Crystal  Symmetry  System  Theory  GGA-RPBE atomic volume [Å³ per atom]  ΔE_f (RPBE) [eV per atom]
Zn8Si18O41(BO3)2  C2  compare: mixture  RPBE  15.13  -2.323